{"compound": "AlNiW", "space_group": "Cmmm, #65", "method": "r2SCAN meta-GGA", "a-axis length [Å]": 4.053, "lattice parameter b [Å]": 9.840, "cell parameter along the c axis [Å]": 4.060, "theoretical density [g/cm^3]": 11.06, "mean nearest-neighbour (NN) spacing [Å]": 2.530, "separation of the closest pair of atoms [Å]": 2.491}
{"compound": "Pt2S3Se", "system": "neutral S-on-Se antisite in a sheet, 36-atom cell", "method": "HSE06 hybrid DFT", "remark": "doubtful", "E_vac − E_VBM [eV]": 6.74}